DFT results

BaLiAs (space group P-6m2), 0.5 GPa | GW (G0W0@PBE) | computed E_g: 1.1 eV
InSc2N3 (space group P-3m1) | GW (G0W0@PBE) | computed E_g: 2.0 eV